| formula | symmetry | case | theory | remark | result |
|---|---|---|---|---|---|
| BiTeSe3 | P21/m, No. 11 | - | r²SCAN with spin–orbit coupling | The undoped crystal's own electrons and holes change the coefficient by 10 μV/K or more up to 10²¹ per cm³ at 300 K, up to 10²¹ at 600 K and up to 10²¹ at 900 K, and the second set's often at heavier doping and lower temperature too. Those values, of which some even have their sign reversed, hang on the overlap, and on giving electrons and holes the same relaxation time. r2SCAN can close a real gap. HSE06 gives these bands no gap | intrinsic Seebeck coefficient at 300 K with DOS scattering 10 μV K⁻¹; intrinsic Seebeck coefficient at 600 K with DOS scattering 10 μV K⁻¹; intrinsic Seebeck coefficient at 900 K with DOS scattering 9 μV K⁻¹ |
| NiCuP2O7 | C2, No. 5 | - | r²SCAN+U | - | energy above the hull (EAH) 19 meV atom⁻¹; theoretical density 4.20 g/cm^3 |
| HgCs2Se2 | Pbam, No. 55 | mobile holes (h⁺) | r²SCAN with spin–orbit coupling | - | absolute Seebeck coefficient S(T = 600 K) at doping level N = 1e+18 cm⁻³ 755 μV K⁻¹; absolute Seebeck coefficient S(T = 600 K) at doping level N = 1e+19 cm⁻³ 556 μV K⁻¹; absolute Seebeck coefficient S(T = 600 K) at doping level N = 1e+20 cm⁻³ 359 μV K⁻¹; absolute Seebeck coefficient S(T = 600 K) at doping level N = 1e+21 cm⁻³ 168 μV K⁻¹ |
| CrTiWO6 | P42nm | at 600 K | r²SCAN+U | - | frequency ω at which the normalized cumulative κ_L of 100 nm grains reaches 50% 97 cm^-1; frequency ω at which the normalized cumulative κ_L of 100 nm grains reaches 90% 279 cm^-1 |